| Compound | Symmetry | Case | Method | Remark | Result |
|---|---|---|---|---|---|
| IrMoPtW | Pmmm | - | GGA-PBEsol | without LO-TO splitting | highest-frequency Γ mode without LO–TO splitting 190 1/cm |
| BeMnO4Zn2 | I-42m | - | PBE0 | without LO-TO splitting | highest-frequency Γ mode without LO–TO splitting 658 1/cm |
| KNa2OPS3 | Cm | +4.5% equibiaxial strain in (001), other strain components zero | GGA-PBEsol | - | frequency of the lowest Γ-point optical mode (negative values denote imaginary frequencies) 67.04 1/cm; ⟨ε∞⟩ 3.341; orientationally averaged refractive index in the long-wavelength limit 1.828 |
| NaSTl | P3m1 | - | r²SCAN | - | mean κ_lat (T = 300 K) 1.374 W/(m·K); lattice thermal conductivity perpendicular to the c axis at 300 K 1.670 W/(m·K); c-axis κ_lat at 300 K 0.781 W/(m·K); mean phonon thermal conductivity κph at 300 K, excluding phonon-isotope scattering 1.375 W/(m·K) |